DFT results

PBE0 predicts that ZnInGeN3 (Cc) has a computed band gap of 2.90 eV.
mBJ predicts that beta-SnSe (Cmcm) (+2% uniaxial strain along [001]) has a computed band gap of 0.50 eV. When unstrained SnSe (Pnma) is measured, the band gap is 0.9 eV (approximate).
PBEsol predicts that ZrCoGa2 (Cmcm, #63) has a computed band gap of 0.00 eV.
SG4 gives Sn2TiS4Se2 (C2/m) a computed band gap of 0.00 eV.
r2SCAN+rVV10 predicts that ordered SnSe0.5Te0.5 (Pmn21, #31) (+1.6% uniaxial strain along [100]) has a computed band gap of 0.61 eV.
PBEsol+DMFT predicts that Hf2MnRu3 (R-3m) has a computed band gap of 0.00 eV.
HSE06+D3 predicts that Mg2Al2Se5 (P-3m1, #164) (at 2 GPa) has a computed band gap of 2.36 eV.
vdW-DF-cx gives C24H16F4I2N2 (P-1, #2) a computed band gap of 3.01 eV.